r2SCAN+rVV10 predicts that the reaction Ru(PhEt)(Et-chd·H)* + H2 → RuH(PhEt)* + Et-chd·H2 on amorphous SiO2 with 4.1 OH per nm², carrying the product of O-H* + Ru(PhEt)(Et-chd) → O-Ru(PhEt)(Et-chd·H)* (1.45 nm² cell) (remark: one patch of a glass that a learned potential made; the precursor's own reaction is doubtful; the slab has a lower form) has a H–C separation at the saddle point for the bond that forms of 1.53 Å, a Ru–H separation at the saddle point for the bond that forms of 1.64 Å, a H-H distance at the transition state, for a bond that the reaction breaks of 1.06 Å, a dTS(Ru–C) of the bond cleaved in the reaction of 2.35 Å, a lower limit on the imaginary-mode wavenumber at the TS of 753 1/cm and a zero-point energy difference between the transition state and the separated reactants of 0.12 eV.